With r²SCAN+rVV10, we obtain for SbTeSe (C2/m) a formation energy of -0.18 eV atom⁻¹.
With r2SCAN meta-GGA, we obtain for tetragonal ZrGaAl2 (P4/mmm) a calculated energy band gap of 0.00 eV.
Calculations on the (01-11) surface of Ca2Tl3InN (P3m1) with r²SCAN+rVV10 yield a surface energy σ of 0.62 J/m^2.
With r2SCAN meta-GGA, we obtain for cubic ordered Hg0.25Zn0.75Te (P-43m) a shear modulus G of 21 GPa and an E-modulus of 56 GPa.
With r²SCAN+U, we obtain for triclinic Ni8Cr2O11 (P-1) a site magnetic moment (max.) of 2.47 Bohr magnetons, a magnetization of 0.00 T and an energy gain of the FM state over the most stable alternative spin configuration of -63 meV per magnetic atom.
With r²SCAN, for its lowest face, we obtain for MnNi (P4/nmm) a specific surface energy of 1.75 J/m^2 and a workfunction ϕ of 3.67 eV.
Calculations on tetragonal Fe14BeZn (P4/mmm) with r2SCAN meta-GGA yield a bulk modulus K of 163 GPa.
Calculations on tetragonal Pt2ZnAl (I4/mmm) with r2SCAN meta-GGA yield an atomic volume of 14.2 Å^3/atom.
Calculations on KGdN2H2 (R-3m) with HSE06 hybrid DFT yield a calculated energy band gap of 2.76 eV.
With r2SCAN meta-GGA, we obtain for hexagonal Hf3Be5Si (P-6m2) a formation energy of -0.39 eV atom⁻¹.
Calculations on tetragonal NaCa3GeSe3 (P-42m) with r2SCAN meta-GGA yield a magnetic moment of 0.00 Bohr magnetons per atom.
Calculations on a (110)-oriented monoclinic Tl2Sn2S5 surface (C2/c) with r²SCAN+rVV10 yield a surface energy σ of 0.34 J/m^2.
Calculations on tetragonal ordered Sr0.25Ca0.75Lu2O4 (P-4m2) with HSE06 hybrid DFT yield a calculated energy band gap of 5.25 eV.
With r²SCAN+U, we obtain for monoclinic Ba2Ti13O22 (Cc) a shear modulus G of 81 GPa and an E-modulus of 207 GPa.
With HSEsol, we obtain for monoclinic Mg16TcSb7N24 (Pm) a bandgap calculated with spin–orbit coupling (SOC) of 1.27 eV, a mass density of 4.42 g/cm^3 and a formation energy with respect to competing phases of 46 meV atom⁻¹.
Calculations on cubic Mg2Co12Ni8AlB6 (F-43m) with r2SCAN meta-GGA yield a formation energy of -0.22 eV atom⁻¹.
Calculations on orthorhombic NiPtSi2 (Pmn21) with r2SCAN meta-GGA yield a mass density of 9.47 g/cm^3, a formation energy with respect to competing phases of 21 meV atom⁻¹, an energy of cohesion of 5.49 eV atom⁻¹ and a DOS(EF) of 0.26 per eV per atom.
With r²SCAN+rVV10, we obtain for a (331)-oriented cubic Ba6RuPo2 surface (Fm-3m) a work function φ of 2.40 eV.
With r2SCAN meta-GGA, we obtain for a (10-17)-oriented rhombohedral Cs2Sn2O3 surface (R-3m) a surface energy σ of 0.36 J/m^2.
Calculations on cubic Ac2Zr2O7 (Fd-3m) with HSE06 hybrid DFT yield a formation energy of -3.61 eV atom⁻¹.
Calculations on LaZnSnO (P4/nmm) with DFT (PBEsol) yield a bulk modulus K of 62 GPa.
Calculations on triclinic Cu12Hg5CdIn11BS30 (P1) with r²SCANh yield a mass density of 5.30 g/cm^3.
Calculations on orthorhombic LiAlCr2V2O8 (Imm2) (double counting: following, kelvin: 600, wavelength: 633) with r²SCAN+DMFT at 600 K with a U on the anions, paramagnetic, at long wavelengths yield a n(ω→0) from DMFT of 1.91.
Calculations on monoclinic CdBe4Te5 (P21) with r²SCAN+rVV10 yield a shear modulus G of 34 GPa and an E-modulus of 84 GPa.